| Formula | Symmetry | System | Theory | Result |
|---|---|---|---|---|
| (100) CeFe₂P₂ surface | I4/mmm | film thickness 3.8 Å | MACE-MPA-0 (machine-learned potential) | surface energy 1.7 J/m² |
| In₄S₂Se₃ | C2/m | - | MACE-MPA-0 (machine-learned potential) | G_VRH 19.29 GPa; VRH Young's modulus 49.55 GPa; Hill-averaged Poisson ratio 0.284 |
| (010) Hf₂NbO₈Ti surface | Cmmm | film thickness 10.2 Å | DFT-r2SCAN | DOS within ~0.2 eV of EF 0.124 states/eV per atom; spin polarisation in the vicinity of the Fermi level 99.24 %; maximum atom-resolved spin moment 0.676 Bohr magnetons |
| BaSrIrGa | R3m | (11-20) surface, 8.7 Å film | DFT (LDA) | workfunction 3.0 eV |